First-principles data

Cu3Au-type VIr3, vanadium-site W, sublattice concentration 1/8
functional: r²SCAN+SOC
density of states within about 0.4 eV of the Fermi energy: 0.616 states/eV per atom

rhombohedral platinum sesquisulfide (R-3m)
functional: rVV10
density of states within about 0.4 eV of the Fermi energy: 0.273 states/eV per atom

triclinic ZrSnSe4 (P-1)
functional: r²SCAN+D3(BJ)
density of states within about 0.4 eV of the Fermi energy: 0.239 states/eV per atom
modulus of rigidity (Hill average): 16.07 GPa
VRH Young's modulus: 41.18 GPa
polycrystalline Poisson's ratio ν (Hill average): 0.281

orthorhombic Ta2WVS8 (Pmm2), S-site Te (next to 1 Ta and 2 V), sublattice concentration 1/16
functional: v2-sregTM
density of states within about 0.4 eV of the Fermi energy: 0.393 states/eV per atom
DOS spin polarization near E_F: -7.34 %
net spin magnetisation per cell: 3.497 μB
largest atomic spin magnetic moment: 1.134 μB

orthorhombic Au13Cu3 (Amm2)
functional: r²SCAN+SOC
remark: doubtful
density of states within about 0.4 eV of the Fermi energy: 0.270 states/eV per atom

TaNb (Fd-3m)
functional: SOGGA
density of states within about 0.4 eV of the Fermi energy: 1.365 states/eV per atom

rhombohedral ordered Ba0.5Sr0.5Zn (R3m)
functional: GGA-PBEsol
density of states within about 0.4 eV of the Fermi energy: 0.955 states/eV per atom

orthorhombic Au2GaSn2 (Cmc2_1), Ga-site Al, sublattice concentration 1/6
functional: HSE06
density of states within about 0.4 eV of the Fermi energy: 0.234 states/eV per atom

tetragonal Ba3Au4Al4 (I-42m), Ba-site Eu, sublattice concentration 1/9
functional: r²SCAN
density of states within about 0.4 eV of the Fermi energy: 0.739 states/eV per atom
DOS spin polarization near E_F: 16.51 %
net spin magnetisation per cell: 8.675 μB
largest atomic spin magnetic moment: 6.567 μB

orthorhombic Sr2Pt5Ag5 (Pmmm), Pt-site Au (next to 5 Ag and 3 Pt), sublattice concentration 1/10
functional: r²SCAN
density of states within about 0.4 eV of the Fermi energy: 0.334 states/eV per atom

monoclinic Ge3Si4C3 (Cm)
functional: GGA-PBEsol
density of states within about 0.4 eV of the Fermi energy: 0.126 states/eV per atom

tetragonal LaSc2In3 (P4/mmm), Sc-site Mn, sublattice concentration 1/8
functional: HSE06
density of states within about 0.4 eV of the Fermi energy: 0.487 states/eV per atom
DOS spin polarization near E_F: 7.14 %
net spin magnetisation per cell: 5.447 μB
largest atomic spin magnetic moment: 4.524 μB

rhombohedral SrRhZnIn (R3m)
functional: r²SCAN
remark: doubtful: the average over energy may be far from the value at the Fermi level itself, and can even change the other way
density of states within about 0.4 eV of the Fermi energy: 0.516 states/eV per atom

V2W (Fd-3m), neutral V-on-W antisite, 24-atom cell
functional: r²SCAN
density of states within about 0.4 eV of the Fermi energy: 0.529 states/eV per atom

orthorhombic ordered Ag2Al0.5Ga0.5 (Pmc2_1)
functional: HSE06
density of states within about 0.4 eV of the Fermi energy: 0.236 states/eV per atom

Ti2AlC MAX phase (P63/mmc), Sc substituting for Ti, 6.25% Sc
functional: MS-PBEl
density of states within about 0.4 eV of the Fermi energy: 0.388 states/eV per atom